Calculated properties

* N2H4(a) → NH2NH(a) + H(a) on the Rh(111) surface with a preadsorbed fluorine density of 11.9 atoms/nm², supercell area of 1.01 nm²: optB88-vdW//rev-vdW-DF2 (remark: the same calculation in rev-vdW-DF2 missed its lab check on clean surfaces' barriers; a lower path, on which other bonds change too, may exist) barrier height from the adsorbed reactant to the transition state 2.49 eV, reverse activation barrier from the separately adsorbed products 1.25 eV, transition-state destabilisation relative to the clean surface, both energies referenced to the gas (positive = less stable) -0.10 eV